Calculated properties

TaZrN<sub>2</sub> in #123
functional: r²SCAN+rVV10
K<sub>0</sub>: 310 GPa